{"formula": "Cd9ZnHg2S12", "sg": "Cm", "xc": "DFT (PBE)", "remark": "doubtful: it includes the strain energy of another functional's geometry", "enthalpy of mixing ΔH_mix from the Cm end members Cd3ZnS4 and Cd3HgS4 [meV/atom]": -2.519}